Simulation summary

Compound; Case; Theory; Remark; Adsorption-induced vacuum level shift ΔE_vac (relative to the surface without adsorbate) [eV]
α-cristobalite SiO2(101) with 4.9 single silanols per nm²; intact adsorbed BF3, coverage 0.61 per nm²; r²SCAN on r²SCAN+rVV10 geometries; -; 0.42
clean surface of InGaZnO4 in the amorphous phase; intact adsorbed ZrCp(NMe2)3, coverage 0.86 per nm²; r²SCAN on r²SCAN+rVV10 geometries; "one small patch, and a learned potential made the glass; at best metastable, as a reacted form is lower"; -1.35
Si3N4(0001) (β phase, NH2: 6.0 nm⁻², NH: 6.0 nm⁻²); adsorbed product of the step N-H* + SiCl4 → N-SiCl3* + HCl, coverage 0.67 per nm²; r²SCAN on r²SCAN+rVV10 geometries; the product may have lower forms; 0.63
bare, unpassivated (0001) surface of the α polymorph of Al2O3; reacted NF3 (split into NO (with O from the slab, with no bond to the surface) and 3 × F (on Al)), coverage 0.73 per nm²; r²SCAN on r²SCAN+rVV10 geometries; other products may be lower; 0.85
(-111)-oriented monoclinic HfO2 after surface hydroxylation (2.3 × 10¹⁴ terminal and 2.3 × 10¹⁴ bridging OH groups/cm²); intact adsorbed acetone, coverage 0.76 per nm²; r²SCAN on r²SCAN+rVV10 geometries; a bond of the surface opens; -0.50
Si(100)-(2×1), with one H on each dimer atom; adsorbed product of the step Si-H* + Hf(NEt2)4 → Si-Hf(NEt2)3* + HNEt2, coverage 0.85 per nm²; r²SCAN on r²SCAN+rVV10 geometries; the product may have lower forms; -0.87